Calculated properties

Task: estimate the r2SCAN result for La4CoBi (C2/c, #15).
Answer: mean Bader atomic volume of lanthanum 29.1 Å^3, mean Bader atomic volume of cobalt 27.9 Å^3 and mean Bader atomic volume of bismuth 44.6 Å^3

Task: estimate the r2SCAN result for Ca3UO6 (P21/c, #14).
Answer: mean Bader atomic volume of calcium 12.0 Å^3, mean Bader atomic volume of uranium 14.0 Å^3 and mean Bader atomic volume of oxygen 15.2 Å^3